First-principles data

LAK on r2SCAN geometries gives a Zn atom (bonded to 4 O; 3.06 Å from the defect) at interstitial H (charge -1; as a hydroxyl; nearest metals Zn at 2.5 Å, Ga at 2.5 Å, Zn at 2.5 Å, Ga at 2.6 Å and Ga at 3.0 Å) in amorphous Ga-Zn oxide (Ga:Zn = 1:1) (remark: such values missed their lab check; a learned potential made the glass; metals trap two of the electrons; includes a lasting rearrangement of the glass) a ⁶⁷Zn NMR quadrupolar coupling parameter C_Q of -4.6 MHz.